fluorosilicate glass (SiOF) with 7 atomic percent fluorine (model composition Si₃₆F₈O₆₈), reaction Si-F + H2S → Si-SH + HF of one molecule with one Si-F bond, at one typical bond of length 1.58 Å, where the Si under attack is bound to F at 1.58 Å and three O at 1.60, 1.62 and 1.62 Å, and the departing F to 1 Si / PBE0-D3(BJ) on r2SCAN+rVV10 geometries (remark: barely checked against measurements; the glass is a bond-switching model; probably about 0.2 eV too low, to judge by coupled cluster on molecules) / transition-state energy relative to the gas-phase molecule and pristine glass 1.83 eV / barrier to reaction from the molecule's energetically most favourable state beside the bond 2.28 eV
amorphous hydrogenated silicon carbide (a-SiC:H) containing 42 at.% hydrogen (Si₄₀C₄₄H₆₀ model), reaction Si-H + HBr → Si-Br + H2 of one molecule with one Si-H bond, single representative site, d(Si–H) = 1.48 Å, attacked Si coordination: 1 H + 3 C, leaving H coordination: 1 Si / r2SCAN on r2SCAN+rVV10 geometries (remark: barely checked against measurements; the glass is a bond-switching model; probably about 0.2 eV too low, to judge by coupled cluster on molecules) / transition-state energy relative to the gas-phase molecule and pristine glass 2.08 eV / barrier to reaction from the molecule's energetically most favourable state beside the bond 1.21 eV
amorphous phase of GeSe₂, reaction Se-Se + HCl → Se-Cl + H-Se of one molecule with one Se-Se bond, mean of representative bonds, n = 3 / r2SCAN on r2SCAN+rVV10 geometries (remark: barely checked against measurements; a learned potential made the glass; probably about 0.2 eV too low, to judge by coupled cluster on molecules; many such bonds gave no path; at some sites the attacked bond doesn't fully break; at some sites the gap nearly closes, so one determinant may be unreliable) / transition-state energy relative to the gas-phase molecule and pristine glass 1.66 eV / barrier to reaction from the molecule's energetically most favourable state beside the bond 1.81 eV
porous organosilicate glass (SiCOH) with two methyl groups to three Si (modelled as Si27C18O45H54), reaction Si-CH3 + CH3OH → Si-OCH3 + CH4 of one molecule with one Si-CH3 bond, at one 1.84 Å bond picked as typical, with the attacked Si bonded to 3 O and 1 C, and the leaving C to 3 H and 1 Si at angles of 109°, 111° and 112° to the bond / PBE0-D3(BJ) on r2SCAN+rVV10 geometries (remark: barely checked against measurements; the glass is a bond-switching model; probably about 0.2 eV too low, to judge by coupled cluster on molecules) / transition-state energy relative to the gas-phase molecule and pristine glass 1.78 eV / barrier to reaction from the molecule's energetically most favourable state beside the bond 2.30 eV
amorphous phase of CaMgSi₂O₆, reaction Si-O + NH3 → Si-NH2 + H-O of one molecule with one Si-O bond, lowest identified by screening such bonds / rev-vdW-DF2 on r2SCAN+rVV10 geometries (remark: barely checked against measurements; a learned potential made the glass; probably about 0.2 eV too low, to judge by coupled cluster on molecules; the search is unsure in glasses with a metal) / transition-state energy relative to the gas-phase molecule and pristine glass 1.15 eV
Si(111) capped by a monolayer of H, one on each topmost Si, etch step (*Si)SiI3 + I(g) → *Si• + SiI4(g) (I• breaking the last Si-Si back bond; once the site has reacted with 2 HI), surface unit cell of 1.15 nm² / HSE06-D3(BJ)//r2SCAN+rVV10 with a ωB97M-V cluster correction (remark: r2SCAN+rVV10 missed its lab check on barriers; its electronic state is in doubt; other bonds change too; semilocal DFT tends to lower or remove radicals' barriers; the path was followed in a higher electronic state; without the halogen atom's spin-orbit coupling) / energy of the transition state relative to the isolated reactants 1.03 eV
amorphous phase of InGaZnO₄, reaction Ga-O + H2O → Ga-OH + H-O of one molecule with one Ga-O bond, one representative site: d(Ga–O) = 1.84 Å, attacked Ga neighbors 4 O, leaving O neighbors 2 Ga + 1 Zn, ∠Ga–O–X = 115°, 122° from this bond / PBE0-D3(BJ) on r2SCAN+rVV10 geometries (remark: barely checked against measurements; a learned potential made the glass; other bonds change too; probably about 0.2 eV too low, to judge by coupled cluster on molecules; the search is unsure in glasses with a metal; the attacked bond doesn't fully break; a higher saddle may lie on the way) / transition-state energy relative to the gas-phase molecule and pristine glass 1.66 eV
B/P co-doped amorphous silica (3 B and 2 P per 14 Si, Si₂₈B₆P₄O₇₅ supercell), reaction Si-O + H2S → Si-SH + H-O of one molecule with one Si-O bond, mean of representative bonds, n = 3 / r2SCAN on r2SCAN+rVV10 geometries (remark: barely checked against measurements; the glass is a bond-switching model; probably about 0.2 eV too low, to judge by coupled cluster on molecules) / transition-state energy relative to the gas-phase molecule and pristine glass 2.54 eV / barrier to reaction from the molecule's energetically most favourable state beside the bond 2.01 eV
amorphous phase of GeSe, reaction Ge-Se + H2 → Ge-H + H-Se of one molecule with one Ge-Se bond, for a single 2.48 Å bond selected for its low transition-state energy, attacked Ge coordinated by 2 Se and 2 Ge, leaving Se by 2 Ge, Ge–Se–Ge angle 86° / r2SCAN+rVV10 (remark: barely checked against measurements; a learned potential made the glass; probably about 0.2 eV too low, to judge by coupled cluster on molecules) / transition-state energy relative to the gas-phase molecule and pristine glass 0.93 eV / barrier to reaction from the molecule's energetically most favourable state beside the bond 0.91 eV
amorphous phase of Ta₃N₅, reaction Ta-N + NH3 → Ta-NH2 + H-N of one molecule with one Ta-N bond, single 1.97 Å bond picked for low TS energy, attacked Ta 5-fold coordinated by N, leaving N 3-fold coordinated by Ta with its other bonds at 100° and 135° to this one / r2SCAN+rVV10 (remark: barely checked against measurements; a learned potential made the glass; other bonds change too; probably about 0.2 eV too low, to judge by coupled cluster on molecules; the search is unsure in glasses with a metal; the attacked bond doesn't fully break) / transition-state energy relative to the gas-phase molecule and pristine glass 0.38 eV
organosilicate glass (SiCOH) with CH2 as a quarter of its bridges (modelled as Si32C16O48H32), reaction Si-O + H2S → Si-SH + H-O of one molecule with one Si-O bond, lowest found in a search over such bonds / PBE0-D3(BJ) on r2SCAN+rVV10 geometries (remark: barely checked against measurements; the glass is a bond-switching model; probably about 0.2 eV too low, to judge by coupled cluster on molecules) / transition-state energy relative to the gas-phase molecule and pristine glass 1.41 eV
silicon (amorphous, hydrogenated, 10 at.% H, cell formula H₁₂Si₁₀₈), reaction Si-H + HBr → Si-Br + H2 of one molecule with one Si-H bond, one 1.5 Å Si–H bond chosen for a low-energy product, attacked Si bonded to 1 H and 3 Si, leaving H bonded to 1 Si / PBE0-D3(BJ) on r2SCAN+rVV10 geometries (remark: barely checked against measurements; a learned potential made the glass; some cells of the glass have a lower form; probably about 0.2 eV too low, to judge by coupled cluster on molecules) / transition-state energy relative to the gas-phase molecule and pristine glass 0.83 eV
α-cristobalite SiO₂(101) surface with 4.9 single silanols/nm², etch step (*O)3Hf(OH) + HF(g) + H2O(g) → (*O)3HfF + H2O(g) + H2O(g) (HF replacing OH, with H2O as the proton's relay; Hf in place of the reacting Si atom), 1.63 nm² supercell / HSE06-D3(BJ)//r2SCAN+rVV10 (remark: r2SCAN+rVV10 missed its lab check on barriers; a barrierless path may exist; the saddle may be that of another motion) / E(TS) − E(separated reactants) -1.32 eV
amorphous phase of Ga₂O₃, reaction Ga-O + H2S → Ga-SH + H-O of one molecule with one Ga-O bond, mean of representative bonds, n = 2 / r2SCAN+rVV10 (remark: barely checked against measurements; a learned potential made the glass; probably about 0.2 eV too low, to judge by coupled cluster on molecules; the search is unsure in glasses with a metal; many such bonds gave no path; the molecule may have easier ways to react; at some sites the attacked bond doesn't fully break) / transition-state energy relative to the gas-phase molecule and pristine glass 2.29 eV
amorphous TeO2, reaction Te-O + H2O → Te-OH + H-O of one molecule with one Te-O bond, mean over 3 typical bonds / r2SCAN+rVV10 (remark: barely checked against measurements; a learned potential made the glass; probably about 0.2 eV too low, to judge by coupled cluster on molecules; many such bonds gave no path; at some sites the attacked bond doesn't fully break) / transition-state energy relative to the gas-phase molecule and pristine glass 1.06 eV / barrier to reaction from the molecule's energetically most favourable state beside the bond 1.26 eV
β-Si3N4(10-10) with 4.5 NH2 and 4.5 NH per nm², etch step (*N)3Si(NH2) + HCl(g) → (*N)2SiCl(NH2) + *NH (HCl breaking the Si-N back bond), 1.32 nm² cell / r2SCAN+rVV10 (remark: this method missed its lab check on barriers; a higher saddle may lie on the way; the saddle covers only a later part of the step) / E(TS) − E(separated reactants) 0.73 eV